Computed values

A Cd atom occupying a Na lattice site in sodium hydroxide (Pbcm) (1 out of 8) was studied in revPBE (remark: doubtful: it includes the strain energy of another functional's geometry), where its substitution energy equals 2.72 eV.
Within MACE-MPA-0 (machine-learned potential), a Se atom occupying an O lattice site in HfSiO (P4/nmm) (1 out of 8) is found to have a substitution energy of 4.54 eV.
As substituting for O (next to 5 Mg and 1 Zn) in Mg4ZnO5 (C2/m) (1 in 15) was studied in PBE (remark: doubtful: it includes the strain energy of another functional's geometry), where its substitution energy equals 8.83 eV.
Si substituting for N (next to 4 Sc and 2 Y) in YSc3AlN5 (Cm) (1 in 15) was studied in r2SCAN, where its substitution energy equals 7.68 eV.
Within PBE, As substituting for Se in Cd2SSe (P3m1) (1 in 9) (remark: doubtful: it includes the strain energy of another functional's geometry) is found to have a substitution energy of 2.09 eV.
Within PET-OMat-S (machine-learned potential), a Zn atom occupying a Mn lattice site in CsCl-type PdMn (1 out of 16) is found to have a substitution energy of -0.82 eV.
Within PBE, a Ge atom occupying an Al lattice site (next to 1 Co) in CoAg3Al6 (P3m1) (1 out of 18) is found to have a substitution energy of 0.81 eV.
Ge substituting for Ga (6-fold site) in Mg2Ga3AlO8 (Imm2) (1 in 6) was studied in LDA, where its substitution energy equals 2.47 eV.